- aqueous equilibrium [TaO(OH)3(H2O)2] + H3P2O7⁻ + H⁺ ⇌ [Ta(H2P2O7)(OH)3(H2O)] + 2 H2O, ligand, in any protonation state: pyrophosphate: ωB97M-V/SMD//B3LYP-D4 with no outer waters and a literature proton hydration energy (remark: not checked against measurements, and ωB97M-V/SMD's mean absolute error on binding constants is 8.1 log units) log10 of the equilibrium constant at 25 °C 14.6, standard Gibbs energy of reaction at 25 °C -83.1 kJ/mol